First-principles data

According to SCAN+rVV10, PbGa2Se2Te2 (Cccm) has a hole mass (harmonic mean over directions) of 0.476 m_e.
At the PET-OMat-S+D3(BJ) (machine-learned potential) level, In2GaBP4 (Aem2, No. 39) shows an energy relative to the Pmm2 order of -31.97 meV/atom.
According to MACE-MPA-0+D3(BJ) (machine-learned potential), BiSbOTe2 (Cmc2_1, No. 36) (remark: without LO-TO splitting) has a highest zone-center phonon frequency of 401 cm⁻¹.
At the GGA-PBEsol level, Ca2CoWO6 (P2_1/c, No. 14) (non-spin-polarized) shows an energy relative to the ferromagnetic start of 177.2 meV per Co atom.
At the AM05 level, InGaCdO4 (R3m, No. 160) shows a calculated band gap of 0.68 eV.
According to r²SCAN, Y3MoSe6 (R-3, No. 148) (remark: doubtful: a missing or small moment may come from starting with too little spin, or none) has a largest spin moment on one atom of 0.001 μB.
At the GGA-PBEsol level, PtCu3Al4 (P4/mmm, No. 123) shows a density of states within about 0.2 eV of the Fermi level of 0.241 states/eV per atom.
According to HSE06, Co2CuSn4 (C2/m, No. 12) (remark: doubtful: it includes the strain energy of another functional's geometry) has a formation energy of 0.40 eV per atom.
At the r²SCAN level, PdIn2 (Fm-3m, No. 225) shows an elastic constant C44 of 28.88 GPa, a Poisson's ratio (Hill average) of 0.361, a longitudinal speed of sound in a polycrystal of 3.842 km/s, a transverse speed of sound in a polycrystal of 1.793 km/s and an elastic Debye temperature of 215.2 K.
According to vdW-DF-cx, CoSn (Pm-3m, No. 221) (fixed CoAl cell) (remark: doubtful) has a largest spin moment on one atom of 0.000 μB.
At the r²SCAN level, SrPtSbAs (P2_1/m, No. 11) shows a density of states within about 0.4 eV of the Fermi level of 0.321 states/eV per atom.
At the r²SCAN level, Zr2In (Cmcm, No. 63) shows a formation energy of -0.31 eV per atom.
According to r²SCAN, PbSn4S5 (C2/m, No. 12) has a volume of 24.9 Å³ per atom.
According to PBEsol+DMFT, TiPtCoCu (Pmmm) has a largest lasting moment of a d shell in the paramagnet of 0.053 μB, a largest instantaneous moment of a d shell of 1.591 μB and a mass enhancement of the quasiparticles of 1.204.
At the MN12-SX level, In4Ga2Te3Se3 (P3m1, No. 156) (external pressure of 8 GPa) shows a calculated smallest direct gap of 1.129 eV.
At the N12 level, C4H5IN2O (P-1, No. 2) (under biaxial strain of -1.5% in the (010) plane) shows a hole mass (harmonic mean over directions) of 3.140 m_e.
At the r²SCAN level, Ni2CoCuSn4 (P-3m1, No. 164) shows a calculated band gap of 0.00 eV.
According to MACE-MPA-0 (machine-learned potential), Nb2Ir2In (P4/mbm, No. 127) has a shear modulus (Hill average) of 51.56 GPa, a Young's modulus (Hill average) of 140.3 GPa, an elastic constant C11 of 201.2 GPa, an elastic constant C12 of 165.0 GPa, an elastic constant C13 of 122.6 GPa and an elastic constant C33 of 288.9 GPa.
At the HSE06 level, MnSeO4 (Cmcm, No. 63) (under biaxial strain of -1.5% in the (001) plane) shows a net magnetic moment of 0.83 μB per atom.
At the HSE06 level, L12 TiPd3 (under biaxial strain of +1.2% in the (111) plane) shows a calculated band gap of 0.00 eV.
At the PET-MAD-S 1.6+D3(BJ) (machine-learned potential) level, Ga4Al4Se7S (P3m1, No. 156) (external pressure of 3 GPa) shows a volume of 22.5 Å³ per atom.
According to HSEsol, VAu3 (I4/mmm, No. 139) (remark: not the ground state) has a density of states within about 0.2 eV of the Fermi level of 0.357 states/eV per atom, a spin polarisation near the Fermi level of 8.84 % and a largest spin moment on one atom of 2.549 μB.
According to GGA-PBEsol, PbMg5S4Se2 (P3m1, No. 156) (remark: doubtful) has a hole mass (harmonic mean over directions) of 2.687 m_e.
At the GGA-PBEsol level, AgCuBr6 (P312) shows a volume of 24.1 Å³ per atom.